| crystal | symmetry | case | functional | remark | result |
|---|---|---|---|---|---|
| InGaZnO4 | P2/m | vacancy of Ga, Ga and Zn ordered in rows, charge -3, atom: O with 1 Ga at 1.80 Å and 2 Zn at 1.89 to 1.99 Å, 2.2 Å from the defect | r2SCAN ΔSCF | such values missed their lab check | O 1s XPS chemical shift vs. the equivalent site in the defect-free crystal -2.08 eV; ΔEB(O 1s) relative to the perfect-crystal O site average -1.82 eV; initial-state term of ΔEB(O 1s) (defective minus perfect crystal, same site) -2.12 eV; final-state contribution to the O 1s core-level shift relative to the same site in the perfect crystal 0.04 eV |
| atomic N adsorbed on α-cristobalite SiO2(101) with 4.9 F per nm² | - | coverage 0.61 per nm², reacted: NO (with O from the surface, on Si) | r2SCAN+rVV10 | not checked against measurements; other products may be lower | adsorption energy of the reacted state relative to the gas-phase molecule (negative if exothermic) -0.65 eV |